Within HSE06, Sr2ScNbO6(10-1) surface [P2_1/c] (terminated by O over O and O, from the bulk band edges) is found to have a valence band maximum below the vacuum level of 7.2 eV.